Calculated properties

Task: estimate the r2SCAN+rVV10 result for monoclinic K2LiScCl6 (P2_1/c, monoclinic).
Answer: principal EFG component V_zz at the K site 0.73 ×10²¹ V/m², EFG asymmetry (K) 0.68, modulus of the potassium nuclear quadrupole coupling e²Qq/h 1.07 MHz, highest K NQR frequency 0.574 MHz, principal EFG component V_zz at the Li site -0.007 ×10²¹ V/m² and EFG asymmetry (Li) 0.47

Task: estimate the r2SCAN meta-GGA result for orthorhombic Mg8RuPd2 (Immm, orthorhombic).
Answer: DOS at E_F 0.41 per eV per atom